Calculated properties

* TiSnS3Se in Pm, #6: SevenNet-l3i5 (machine-learned potential) (remark: doubtful: it includes the strain energy of another functional's geometry) enthalpy of formation -0.77 eV/atom
* ordered Si0.5Ge0.4Sn0.1 in R3m, #160, Sb at the Ge position (next to 4 Si), 25% Sb doping: LDA electronic density of states near the Fermi level (within about 0.4 eV) 0.348 states/eV per atom
* GeSc2SeTe3 in Imm2, #44, (010) surface plane, 11.6 Å thick: PET-OMAD-S (machine-learned potential) E_surf 0.28 J m⁻²
* ordered In0.5Al0.5N in P3m1, #156, (11-20) surface plane, 6.7 Å thick: PBEsol+D3 conduction band minimum below the vacuum level 4.23 eV
* PdNb2SeS5, sheet: PBEsol electronic density of states near the Fermi level (within about 0.4 eV) 0.196 states/eV per atom, enthalpy of mixing from the two-dimensional end members PdNb2S6 and PdNb2Se6 of the same structure type 4.148 meV/atom
* CdInGaO4 in Imma, #74, neutral Cd-site vacancy, periodic cell with 28 atoms: PBEsol total magnetic moment per cell 2 μ_B, highest spin moment of any atom 0.527 μ_B
* Sn3Pb5S2Se2Te4 in P1: PBEsol mean atomic volume 29.3 Å^3/atom
* MgCd2Zn3S3Se3 in P31m, #157: PBE+D3(BJ)+U CBM effective mass 0.15 mₑ